Q: What does r2SCAN+rVV10 give for a single Pt adatom on Si(100)-(2×1):H (1 H per Si dimer atom) (including any reaction with the surface) (remark: this method missed its lab check; it reacts with the surface, and a lower structure may well be missing)?
A: The energy released on adsorbing a free atom from vacuum (positive if exothermic) is 5.03 eV.

Task: estimate the r2SCAN+rVV10 result for an individual Ti atom on an uncovered TiN(100) substrate (unreacted with the surface) (remark: this method missed its lab check).
Answer: energy released on adsorbing a free atom from vacuum (positive if exothermic) 2.71 eV